First-principles data

(112̄0) rhombohedral Cd₂HgS₅Zn₂ surface (space group R3m), 6.0 Å film by r2SCAN+rVV10 (remark: doubtful: it includes the strain energy of another functional's geometry) => surface energy per unit area 0.5 J/m^2
(112̄0) rhombohedral AgAlTe₂ surface (space group R3̄m), 8.2 Å film by PBE+D4 (remark: doubtful: it includes the strain energy of another functional's geometry) => surface energy per unit area 0.6 J/m^2